First-principles data

Compound & Symmetry & Theory & Computed direct gap Eg^dir [eV] \\
\hline
Zr3Y4O12 & P-1, triclinic & HSE06 & 5.96 \\